BiSbSe3 [P2/m] / SevenNet-0+D3(BJ) (machine-learned potential) / ΔE relative to the R3m ordered structure (33% unlike pairs): -5.358 meV/atom
Al2SeS [R3m], R3m order with 0% unlike pairs / r2SCAN+D3(BJ) (remark: doubtful: it includes the strain energy of another functional's geometry) / ΔE relative to the R3m ordered structure (33% unlike pairs): -0.142 meV/atom